formula & symmetry & case & theory & energy of a vacancy of O in a face [eV] \\
\hline
tetragonal Cu2 Mo1 O6 & P4_2/mnm, No. 136 & element: O & r2SCAN+U & 0.28 \\